Computed values

compound & case & functional & remark & free energy difference at 25 °C between the two points that fix the ωB97M-V barrier (upper minus lower) [kJ mol⁻¹] \\
\hline
Ge–Ge bond rupture on HF$_2$⁻ attack in aqueous medium (germanium represented by the cluster Ge(GeH$_3$)(OH)$_2$–GeH$_3$) & with 3 extra explicit water molecules and 1 M etchant, via an associative route & B3LYP-D4/C-PCM & this method missed its lab check; a lower path may exist; ωB97M-V's barriers for Ge and SiGe are far above those from measured etch rates & 150.7 \\
Si-H bond cleavage in Si(OSiH$_3$)$_3$-H (cluster model of Si native oxide) by aqueous HF$_2$⁻ & with 3 extra explicit water molecules and 1 M etchant, via an associative route & B3LYP-D4/C-PCM & this method missed its lab check & 102.3 \\
aqueous Ge-O scission with H$_3$PO$_4$ as the etching species (GeF$_3$-OGe(OH)$_3$ cluster for GeO$_2$) & with 3 extra explicit water molecules and 1 M etchant, via an associative route & B3LYP-D4/C-PCM & this method missed its lab check & 48.8 \\
aqueous cleavage of the Si-F bond of Si(OSiH3)2(OH)-F (a cluster model of fluorinated SiO2) by OH⁻ & with 3 extra explicit water molecules and 1 M etchant, via an associative route & B3LYP-D4/C-PCM & this method missed its lab check & 71.0 \\
oxidative attack of CH3C(O)OOH on the Ge–H bond of the SiGe model cluster Ge(SiH$_3$)$_2$(OH)-H in aqueous solution & +3 explicit H2O, 1 M etchant, 1-step oxidation & B3LYP-D4/C-PCM & this method missed its lab check; B3LYP-D4 and ωB97M-V disagree, so the saddle may be misplaced; ωB97M-V's barriers for Ge and SiGe are far above those from measured etch rates & 81.3 \\
the aqueous cleavage of the Ge-H bond of GeH(GeH3)2-H (a cluster model of germanium) by F⁻ & 2 further explicit waters, etchant at 1 mol/L, direct path with no adduct & B3LYP-D4/C-PCM & this method missed its lab check; ωB97M-V's barriers for Ge and SiGe are far above those from measured etch rates & 165.6 \\
Si–N bond cleavage by aqueous H$_2$PO$_4$⁻ in the silicon nitride cluster model Si(NH$_2$)$_2$(OH)-NHSiH$_3$ & with 3 extra explicit water molecules and 1 M etchant, via an associative route & B3LYP-D4/C-PCM & this method missed its lab check; ωB97M-V's Si-N barriers are far below those from measured etch rates & 29.2 \\
the aqueous cleavage of the Ge-O bond of Ge(OH)3-OGe(OH)3 (a cluster model of GeO2) by HF2⁻ & 3 further explicit waters, etchant at 1 mol/L, associative path & B3LYP-D4/C-PCM & this method missed its lab check & 27.9 \\
aqueous Si-O scission with NH$_3$ as the etching species (Si(OSiH$_3$)(OH)$_2$-OSiH$_3$ cluster for SiO$_2$) & with 3 extra explicit water molecules and 1 M etchant, via an associative route & B3LYP-D4/C-PCM & this method missed its lab check & 135.2 \\
H$_3$O⁺-assisted aqueous reaction of HF with the low-k SiOCH model cluster Si(OSiH$_3$)$_3$-CH$_3$ that breaks the Si–C bond & 3 extra explicit H2O, [preassociated etchant] = 1 M, associative mechanism & B3LYP-D4/C-PCM & this method missed its lab check & 197.5 \\
neutral aqueous hydrolysis of Sn(OH)$_3$–OSn(OH)$_3$ (a cluster mimicking SnO$_2$) at the Sn–O bond & +4 explicit H2O, pure H2O, hydrolysis & B3LYP-D4/C-PCM & this method missed its lab check; the metal has fewer neighbors than in many solids, so may react far more easily than its film; the metal may hold too few waters; ωB97M-V's barriers on metals are below measured ones; forms with a further bridge, which can be much lower, were left out & 43.5 \\
H$_3$O⁺-mediated Sc–O bond hydrolysis in ScF$_2$(H$_2$O)–OSc(OH)$_2$(H$_2$O) (Sc$_2$O$_3$ cluster model) in aqueous solution & hydrolysis in 1 M etchant with 3 extra explicit solvent waters & B3LYP-D4/C-PCM & this method missed its lab check; the metal has fewer neighbors than in many solids, so may react far more easily than its film; the metal may hold too few waters; ωB97M-V's barriers on metals are below measured ones; forms with a further bridge, which can be much lower, were left out & 48.3 \\
the aqueous cleavage of the Ga-As bond of Ga(OH)2(H2O)-AsH2 (a cluster model of GaAs) by H3PO4 & 1 further explicit water, etchant at 1 mol/L, a path on which the metal first binds the new group & B3LYP-D4/C-PCM & this method missed its lab check; the metal has fewer neighbors than in many solids, so may react far more easily than its film; the metal may hold too few waters; ωB97M-V's barriers on metals are below measured ones & 66.3 \\
aqueous Ge-O scission with H$_3$PO$_4$ as the etching species (Ge(OH)F$_2$-OGe(OH)$_3$ cluster for GeO$_2$) & with 3 extra explicit water molecules and 1 M etchant, via an associative route & B3LYP-D4/C-PCM & this method missed its lab check & 31.6 \\
aqueous cleavage of the B-N bond of B(OH)2-NHB(NH2)2 (a cluster model of boron nitride) by HF2⁻ & with 3 extra explicit water molecules and 1 M etchant, via an associative route & B3LYP-D4/C-PCM & this method missed its lab check & 59.1 \\
reaction of the Cl⁻ anion with MoO$_2$(OH)–OMoO$_2$OH (model compound for MoO$_3$) that cleaves the Mo–O linkage in water & microsolvated by 3 extra waters, 1 mol/L etchant, metal binds the entering ligand first & B3LYP-D4/C-PCM & this method missed its lab check; the metal has fewer neighbors than in many solids, so may react far more easily than its film; the metal may hold too few waters; ωB97M-V's barriers on metals are below measured ones; forms with a further bridge, which can be much lower, were left out & 33.9 \\
aqueous Si-Ge scission with HF as the etching species (SiHF$_2$-GeH$_3$ cluster for SiGe) & with 3 extra explicit water molecules and 1 M etchant, via an associative route & B3LYP-D4/C-PCM & this method missed its lab check; ωB97M-V's barriers for Ge and SiGe are far above those from measured etch rates & 86.6 \\
the aqueous cleavage of the Si-Si bond of SiH2(OH)-SiH(SiH3)2 (a cluster model of silicon) by OH⁻ & 3 further explicit waters, etchant at 1 mol/L, direct path with no adduct & B3LYP-D4/C-PCM & this method missed its lab check & 82.6 \\
the aqueous cleavage of the Si-C bond of Si(OH)3-C≡CH (a cluster model of a low-k film, as made or after a plasma) by HF & 3 further explicit waters, etchant at 1 mol/L, associative path & B3LYP-D4/C-PCM & this method missed its lab check & 108.1 \\
aqueous cleavage of the Ge-Ge bond of GeH2(GeH3)-GeH3 (a cluster model of germanium) by HO2⁻ (keeping its O-O bond) & direct reaction in 1 M etchant without forming an adduct, 3 extra explicit solvent waters & B3LYP-D4/C-PCM & this method missed its lab check; ωB97M-V's barriers for Ge and SiGe are far above those from measured etch rates & 106.6 \\
the aqueous cleavage of the Si-O bond of Si(OSiH3)(OH)F-OSiH3 (a cluster model of SiO2) by acid hydrolysis with H3O⁺ & 3 further explicit waters, etchant at 1 mol/L, associative path & B3LYP-D4/C-PCM & this method missed its lab check; probably too high, as the hydronium must stay beside the bond & 87.9 \\
H$_3$O⁺-mediated Si–O bond hydrolysis in SiF$_3$–OSi(OH)$_2$F (SiO$_2$ cluster model) in aqueous solution & with 3 extra explicit water molecules and 1 M etchant, via an associative route & B3LYP-D4/C-PCM & this method missed its lab check; probably too high, as the hydronium must stay beside the bond & 61.5 \\
Si-Si bond cleavage in Si(SiH$_3$)F$_2$-SiH$_3$ (a cluster model of silicon) by HF in aqueous solution & 1 further explicit water, etchant at 1 mol/L, direct path with no adduct & B3LYP-D4/C-PCM & this method missed its lab check & 141.2 \\
Ge(OSiH$_3$)$_2$(SiH$_3$)-SiH$_3$ + H$_2$O$_2$ reaction in water (Ge–Si bond oxidation, cluster model of SiGe under native oxide) & 3 more waters included explicitly, 1 mol dm⁻³ etchant, oxidation proceeds stepwise & B3LYP-D4/C-PCM & this method missed its lab check; ωB97M-V's barriers for Ge and SiGe are far above those from measured etch rates & 91.6 \\
Si–Si bond breaking by F⁻ attack on Si(SiH$_3$)$_2$(OH)-SiH$_3$ in water (cluster model for Si) & with 4 extra explicit water molecules and 1 M etchant, via an associative route & B3LYP-D4/C-PCM & this method missed its lab check & 82.5 \\
cleavage of the Si–O bond in Si(CH$_3$)(OH)$_2$-OH, a molecular model of low-k organosilicate glass, by aqueous H$_3$PO$_4$ & with 3 extra explicit water molecules and 1 M etchant, via an associative route & B3LYP-D4/C-PCM & this method missed its lab check & 76.5 \\
the aqueous cleavage of the Si-O bond of SiF3-OPO(OH)2 (a cluster model of phosphosilicate glass) by acid hydrolysis with H3O⁺ & 3 further explicit waters, etchant at 1 mol/L, associative path & B3LYP-D4/C-PCM & this method missed its lab check; probably too high, as the hydronium must stay beside the bond & 25.5 \\
acid hydrolysis of the Si–O bond in the low-k organosilicate cluster model Si(OSiH$_3$)(CH$_3$)$_2$-OSiH$_3$ by aqueous H$_3$O⁺ & with 3 extra explicit water molecules and 1 M etchant, via an associative route & B3LYP-D4/C-PCM & this method missed its lab check; probably too high, as the hydronium must stay beside the bond & 96.5 \\
the aqueous cleavage of the Si-N bond of Si(OH)3-N(SiH3)2 (a cluster model of silicon nitride) by water (helped by NH3) & 3 further explicit waters, etchant at 1 mol/L, associative path & B3LYP-D4/C-PCM & this method missed its lab check; ωB97M-V's Si-N barriers are far below those from measured etch rates & 85.8 \\
the aqueous oxidation of the Si-Si bond of Si(SiH3)F2-SiH3 (a cluster model of silicon) by Br2 & 3 further explicit waters, etchant at 1 mol/L, one-step oxidation & B3LYP-D4/C-PCM & this method missed its lab check & 87.7 \\
solution-phase oxidation by HO$_2$⁻ of the Si–Si linkage in Si(SiH$_3$)$_2$(OH)–SiH$_3$ (a cluster mimicking silicon, with water as solvent) & 3 more waters included explicitly, 1 mol dm⁻³ etchant, oxidation proceeds stepwise & B3LYP-D4/C-PCM & this method missed its lab check & 48.3 \\
aqueous Si-O scission with H$_2$SO$_4$ as the etching species (Si(OH)$_3$-OSiH$_3$ cluster for SiO$_2$) & 3 extra explicit H2O, [preassociated etchant] = 1 M, associative mechanism & B3LYP-D4/C-PCM & this method missed its lab check & 66.0 \\